Computed values

Q: What does SevenNet-l3i5 (machine-learned potential) give for monoclinic InTlSe<sub>2</sub>O<sub>6</sub>F<sub>2</sub> (Pm)?
A: The Γ-point frequency of the computational cell's topmost phonon branch is 786.4 cm⁻¹.

Task: estimate the TM result for HgGaI (P3m1) (remark: doubtful: it includes the strain energy of another functional's geometry).
Answer: heat of formation -0.2 eV per atom

Q: What does PBEsol+D3(BJ) give for cubic BiAgLiNa (F-43m)?
A: The volume per atom is 20 Å³/atom.

Q: What does r2SCAN meta-GGA give for orthorhombic BiSnCaBa (Pmmm)?
A: The heat of formation is -0.7 eV per atom.

Task: estimate the HSE06+BSE result for tetragonal GaAlCs<sub>2</sub>F<sub>8</sub> (I4/mmm).
Answer: exciton binding energy (lowest direct state) 1.782 eV, spectral position of the lowest-energy bright exciton 7.179 eV and BSE refractive index at 589 nm 1.543

Task: estimate the GGA-PBEsol result for rhombohedral BSiPN<sub>4</sub> (R3).
Answer: ε<sub>s</sub> 7

Task: estimate the HISS result for cubic ZnRb<sub>2</sub>F<sub>6</sub> (Fm-3m) (remark: doubtful: the run may have ended in a false, metastable or unconverged electronic or spin state).
Answer: frequency of the lowest Γ-point optical mode (negative values denote imaginary frequencies) -1387 cm⁻¹

Q: What does r2SCAN meta-GGA give for tetragonal NiRuMo<sub>2</sub> (P4/mmm)?
A: The in-plane ρ<sub>0</sub> × λ (⊥ c) is 7.552 10⁻¹⁶ Ω m² and the ρ<sub>0λ</sub> along c is 7.272 10⁻¹⁶ Ω m².

Task: estimate the r²SCAN+SOC result for K2NbRuO6 (P4/mmm).
Answer: net magnetization 0.3 μB per atom

Q: What does r2SCAN meta-GGA give for cubic OsLaRa<sub>2</sub>O<sub>6</sub> (Fm-3m) (remark: not the ground state)?
A: The heat of formation is -2.6 eV per atom.

Task: estimate the HISS result for orthorhombic BiSnHgSb (I2<sub>1</sub>2<sub>1</sub>2<sub>1</sub>).
Answer: volume per atom 36 Å³/atom

Task: estimate the GGA-PBEsol result for orthorhombic SrBa<sub>3</sub>SSe<sub>3</sub> (Pmmm).
Answer: average high-frequency dielectric constant 5.362 and isotropically averaged refractive index n(λ → ∞) 2.316

Q: What does MACE-MPA-0 (machine-learned potential) give for monoclinic CdCu<sub>2</sub>SiSe<sub>2</sub>Te<sub>2</sub> (C2)?
A: The volume per atom is 26 Å³/atom.

Task: estimate the optB86b-vdW result for rhombohedral MoNbCN (R3m) (at 10 gigapascals).
Answer: volume per atom 11 Å³/atom

Q: What does r2SCAN meta-GGA give for trigonal Sn<sub>2</sub>CuNiCo (P3m1) (+1% (11-20) biaxial strain)?
A: The volume per atom is 16 Å³/atom.

Task: estimate the r²SCAN+D3(BJ)-ATM result for rhombohedral CdMgSi<sub>2</sub>S<sub>6</sub> (R3) (remark: doubtful: it includes the strain energy of another functional's geometry).
Answer: enthalpy of mixing ΔH<sub>mix</sub> from the R-3 end members MgSiS<sub>3</sub> and CdSiS<sub>3</sub> 4.065 meV per atom